With N12, we obtain for Ta2Ga [I4/mmm] an E_form of -0.17 eV per atom.
Calculations on CN [Pnnm] (-1.5% biaxial strain in the (010) plane) with r2SCAN yield an average volume per atom of 6.0 Å^3/atom.
Calculations on inverse perovskite Sc3AlC with PBEsol yield an E_form of -0.63 eV per atom.
With PBEsol+DMFT, we obtain for RuCuBi2O6 [R3] (at 4 GPa) (remark: not the ground state) a calculated energy band gap of 0.00 eV.